Simulation summary

* SnCdZnGeAs4 in P1: DFT-r2SCAN cell volume per atom 25 A^3/atom